r2SCAN meta-GGA gives GaInLi2S3Se [P1, No. 1] a formation enthalpy of -1.15 eV per atom. PET-MAD-S 1.6 (machine-learned potential) gives Cd4MgTe6Zn [P3m1, No. 156] a formation enthalpy of -0.65 eV per atom.